## ordered Mg0.25Hg0.25Cd0.5Te (I-4, No. 82)
HSE results
calculated band gap: 1.55 eV